DFT results

crystal, case, theory, remark, "forward-switching intrinsic E_c, from the steepest gradient of the energy–polarization path [MV/cm]", "intrinsic coercive field from the maximum slope of the switching path, backward [MV/cm]"
Lu-substituted wurtzite Ga0.75Sc0.25N (12.5% cation-site substitution), "stress-free, one Ga30Sc12Lu6N48 SQS, homogeneous ferroelectric reversal along the path through the layered-hexagonal nonpolar reference", r²SCAN+rVV10, this method missed its lab check; real films switch at far lower fields, 17.6, 17.3
Gd-substituted wurtzite AlN (8.33% cation-site substitution), "(0001)-oriented film at +3% epitaxial strain, biaxial, one Al44Gd4N48 special quasirandom structure, uniform switching through the hexagonal layered (h-BN-type) phase", r²SCAN, the same calculation in r2SCAN+rVV10 missed its lab check; real films switch at far lower fields, 24.1, 23.8
"polar orthorhombic (Pca21) HfO2 with Al on 12.5% of the cation sites and compensating vacancies on 3.12% of the O sites, with the dopants clustered on neighbouring sites", "stress-free, Hf28Al4O62 cell, uniform polarization reversal with the polar and spacer layers swapping roles", r²SCAN, the same calculation in r2SCAN+rVV10 missed its lab check; real films switch at far lower fields, 12.2, 10.8
Ca/Ge co-substituted wurtzite AlN with cation-site fractions of 12.5% Ca and 12.5% Ge, "stress-free, one Al36Ca6Ge6N48 SQS, homogeneous ferroelectric reversal along the path through the layered-hexagonal nonpolar reference", r²SCAN+rVV10, this method missed its lab check; real films switch at far lower fields, 34.4, 32.7
Zn/Si co-substituted wurtzite GaN with cation-site fractions of 8.33% Zn and 8.33% Si, "stress-free, one Ga40Zn4Si4N48 SQS, homogeneous ferroelectric reversal along the path through the layered-hexagonal nonpolar reference", LDA, the same calculation in r2SCAN+rVV10 missed its lab check; real films switch at far lower fields, 41.0, 42.1
"Lu- and Nb-codoped o-ZrO2 (Pca2₁), Lu at 6.25% and Nb at 6.25% of the cation sublattice", "σ = 0, one Zr28Lu2Nb2O64 SQS supercell, coherent polarization reversal with polar/spacer layer exchange", GGA-PBEsol, the same calculation in r2SCAN+rVV10 missed its lab check; another path to the same state is lower; real films switch at far lower fields, 14.1, 14.5
polar orthorhombic ZrO2 (space group 29) with a cation-site Ce fraction of 6.25%, "(001)-oriented film at -3% epitaxial strain, biaxial, one Zr30Ce2O64 special quasirandom structure, uniform switching in which polar layers become spacers and vice versa", GGA-PBEsol, the same calculation in r2SCAN+rVV10 missed its lab check; real films switch at far lower fields, 8.9, 8.8
"gadolinium-doped Hf0.5Zr0.5O2 in the polar Pca2_1 phase, Gd on 6.25% of cation sites with compensating V_O on 1.56% of O sites", "biaxially strained (0%) (111) film, single Hf15Zr15Gd2O63 SQS, coherent polarization reversal, O-crossing path through Pbcm (cation planes traversed)", r²SCAN+rVV10, this method missed its lab check; real films switch at far lower fields, 17.4, 16.3